DFT results

a complex of added H and an N dangling bond (two Si nearest neighbors) in the vicinity of the Si3N4/Si(001) interface (0.7 Å deep in Si, measured from interface 1) was studied in TASK (remark: one site in one model; one charge is only metastable; a lower structure may be missing; includes a wider rearrangement of the stack; the same calculation in HSE06 missed its lab check), where its defect level (+2/0) above E_V of silicon equals -0.29 eV.
Within r²SCAN+rVV10//rev-vdW-DF2, the reaction Al(C2H5)3I* → Al(C2H5)3* + I* on Al-terminated θ-CuAl2(001) (remark: the same calculation in rev-vdW-DF2 missed its lab check; only an estimate, as no saddle converged) is found to have an activation energy from the adsorbed reactant of 0.55 eV.
Within HSE06 on r²SCAN+rVV10 geometries, perovskite SrHfO3 with 1 Hf substituting for Sr and 1 Sr vacancy per 8 formula units (lowest-energy configuration found, zero stress, space group Pmm2) (remark: not checked against measurements) is found to have a calculated bandgap of 5.7 eV.
Within LAK on r²SCAN geometries, an O atom (bonded to 4 In; 3.47 Å from the defect) at an O vacancy holding two H (charge +2; as one H on metal and a hydroxyl; the missing O was bonded to 4 In; nearest metals In at 2.0 Å, In at 2.3 Å, In at 2.4 Å, In at 3.0 Å and In at 3.7 Å) in amorphous In2O3 (remark: such values missed their lab check; a learned potential made the glass; the sign means little, as η is near 1) is found to have a NQCC C_Q for ¹⁷O of -2.19 MHz.
the aqueous cleavage of the Si-N bond of Si(NH2)2(OH)-NHSiH3 (a cluster model of silicon nitride) by NH2OH (by its O) (3 extra explicit H2O, [etchant] = 1 M, associative alternative to the lowest pathway found) was studied in PBE0-D3(BJ)/SMD//B3LYP-D4 (remark: this method missed its lab check; ωB97M-V's Si-N barriers are far below those from measured etch rates), where its activation free energy at 25 °C (largest rise from the reactants or any earlier minimum) equals 62.6 kJ/mol.
Within RPBE on rescaled rev-vdW-DF2 geometries, one iodine atom incorporated on the scandium sublattice of Al3Sc at 4.9 Å below the Al/Sc-terminated (111) face (remark: the same calculation in rev-vdW-DF2 missed its lab check on pure metals) is found to have a ΔE for host + HI(g) → host with I replacing one Sc + ½ H2(g) + Sc(s) of 5.55 eV.
Ge on Ga's site in zinc-blende GaAs [F-43m] (with the pure elements as reservoirs) was studied in HSE06 (remark: not checked against measurements), where its ΔH_f (E_F = E_VBM + E_g/2) equals 1.07 eV, its ground-state defect charge for E_F − E_V = E_g/2 equals 1 e and its formation energy at the VBM for charge state +1 equals 0.39 eV.
CHOH(ads) → HCO(ads) + H(ads) on Si-terminated NbSi2(10-12) was studied in RPBE//rev-vdW-DF2 (remark: not checked against measurements; the surface itself rearranges), where its reaction energy at infinite separation of the adsorbed species equals -0.63 eV.